Crystal	Symmetry	Method	Mean longitudinal polar phonon [meV]
Ti2Se9	P-1	r2SCAN+rVV10 and r2SCAN	16